First-principles data

formula  symmetry  system  theory  remark  result
alpha-quartz GeO2  P3121, No. 152  Al-Y pair (Al_Ge–Y_Ge), ground-state configuration in each charge state  HSEsol  the pair may not be bound; not checked against measurements  double acceptor level (−2/−1) above Ev 3.20 eV; pressure coefficient of ε(-1/-2) − EV -36 meV/GPa; rate of change with pressure of EC − ET for the (-1/-2) level 81 meV/GPa
(001)-oriented rock-salt MgO/ZnO superlattice  -  alternating layers 2 and 1 cation planes thick, unstressed, I4/mmm structure, pseudocubic setting with a ≤ b  DFT-PBEsol  not checked against measurements  a 4.235 Å; b lattice parameter 4.235 Å; cell length c 4.224 Å; unit-cell volume per formula unit (V/Z) 18.93 Å^3